DFT results

Within r2SCAN+rVV10, Fm-3m Au(111) on P21 HfZrO4(102) [ferroelectric hafnia (210)] (remark: this method failed a lab check: work of separation) is found to have a work of separation of 0.916 J m-2.

the Sn (100)/Nb2O5 (110) interface was studied in r2SCAN+rVV10, where its interface spacing equals 2.35 Å.

Im-3m Na(110) on C2/m NbAs2(001), fit 4 was studied in r2SCAN+rVV10, where its work of separation equals 2.00 J m-2, its shortest interfacial contact distance equals 2.69 Å and its Φ(Na) − Φ(NbAs2) equals -2.22 eV.

the F-43m InAs (100)/F-43m TiPtGe (100) interface, fit 3 was studied in r2SCAN+rVV10 with HSE06 band edges, where its VBO (InAs − TiPtGe) equals 0.409 eV and its CBO (InAs − TiPtGe) equals -0.804 eV.

the P21 HfZrO4 (001) [ferroelectric hafnia (100)]/P42/mnm MnF2 (100) interface, fit 2 was studied in r2SCAN+rVV10 with HSE06 band edges, where its VBO (HfZrO4 − MnF2) equals -1.55 eV and its CBO (HfZrO4 − MnF2) equals -0.647 eV.

an I-42d AgGaTe2 (110)/Fm-3m BaF2 (110) stack was studied in r2SCAN+rVV10, where its work of separation equals 0.521 J m-2, its shortest interfacial contact distance equals 1.89 Å and its interface dipole barrier equals 1.89 eV.

a bilayer of Bi2Te3 was studied in r2SCAN+rVV10 (remark: this method failed a lab check: work of separation), where its work of separation equals 0.300 J m-2.

the CoSi2 (110)/monolayer Bi2Se3 contact was studied in r2SCAN+rVV10 with HSE06 band edges (remark: the sheet didn't stay whole; this method failed a lab check: a barrier's change between two contacts, against spectra), where its Schottky barrier height for holes equals 1.41 eV.

β-AlGaO3/β-In0.25Ga1.75O3 on β-Ga2O3(−201) was studied in a dielectric-dependent hybrid + SOC, where its CBO (β-In0.25Ga1.75O3 − β-AlGaO3) equals -0.885 eV, its calculated band gap Eg of β-AlGaO3 equals 6.05 eV and its calculated band gap Eg of β-In0.25Ga1.75O3 equals 4.87 eV.

Fm-3m Cu(100) on Fm-3m YN(100) was studied in r2SCAN+rVV10, where its shortest interfacial contact distance equals 2.06 Å and its interface dipole barrier equals 1.93 eV.

a Fm-3m Al (110)/P4/nmm LaCuOS (102) stack, fit 3 was studied in r2SCAN+rVV10, where its shortest interfacial contact distance equals 1.78 Å and its interface dipole barrier equals 1.10 eV.

Within r2SCAN+rVV10, I4/mcm Ta2B(211) on Fm-3m TiC(100) is found to have a work of separation of 3.82 J m-2, a shortest interfacial contact distance of 1.62 Å and a Φ(Ta2B) − Φ(TiC) of -0.0145 eV.

a Fd-3m NdMg2 (110)/Fm-3m Cu (110) stack was studied in r2SCAN+rVV10, where its work of separation equals 2.77 J m-2, its shortest interfacial contact distance equals 2.51 Å and its Φ(NdMg2) − Φ(Cu) equals -1.30 eV.

I4/mmm BaO2(110) on I-42d CuInSe2(101) was studied in r2SCAN+rVV10 with HSE06 band edges, where its VBO (BaO2 − CuInSe2) equals -0.558 eV and its CBO (BaO2 − CuInSe2) equals 2.56 eV.

Within r2SCAN+rVV10, a R-3m PtCoO2 (0001)/Pm-3m BaZrO3 (110) stack, fit 2 is found to have a shortest interfacial contact distance of 1.97 Å and an interface dipole barrier of 1.24 eV.

the Ru (10-10)/monolayer GaTe contact was studied in r2SCAN+rVV10 with HSE06 band edges (remark: the sheet didn't stay whole; this method failed a lab check: a barrier's change between two contacts, against spectra), where its Schottky barrier height for electrons equals 1.01 eV and its Schottky barrier height for holes equals 1.11 eV.